Simulation summary

Crystal; System; Functional; Remark; O 1s binding energy shift without final-state effects, relative to the O average in the defect-free film [eV]; Change in the atom's initial-state O 1s binding energy on introducing the defect [eV]
InGaZnO4 in a low-density amorphous state at 4.75 g/cm³; "O atom (neighbours Ga at 1.86 Å (which has 4 O), Zn at 1.95 Å (4 O), In at 2.04 Å (5 O); 2.72 Å from the defect) at interstitial H (charge -1; as H on metal; nearest metals Ga at 1.7 Å, Zn at 1.7 Å, Zn at 3.4 Å, In at 3.6 Å and Zn at 3.6 Å)"; DFT (r2SCAN); "not checked against measurements; a learned potential made the glass; usually not the lowest form at this charge; without the cell's charged background, about 0.2 eV higher per unit of positive charge; with the core hole its sign may differ"; -0.67; -0.64